- TaZrC₂ (#166): PBEsol+SOC Eliashberg coupling constant λ 0.52, relative contribution of the three lowest phonon branches to λ 39 %, SC transition temperature (Tc) 2.7 K, Tc^aniso 2.8 K, McMillan Tc 3.3 K, superconducting transition temperature from the Allen–Dynes formula 3.4 K